r²SCAN run on gallium zinc oxide (amorphous, 1 Ga per 5 Zn), O atom (bonded to 4 Zn; 2.95 Å from the defect) at an O vacancy with one H 2.1 Å away (charge -1; as H on metal; the missing O was bonded to 1 Ga and 2 Zn; the metals nearest to the vacant site are Ga at 1.4 Å, Zn at 1.7 Å, Zn at 1.7 Å, Zn at 2.9 Å and Ga at 3.2 Å) (remark: such values missed their lab check; a learned potential made the glass; metals trap two of the electrons, and in HSE06 such forms are almost never as stable as charge +1) finished: quadrupole coupling C_Q of ¹⁷O = 3.05 MHz, field-gradient asymmetry η = 0.42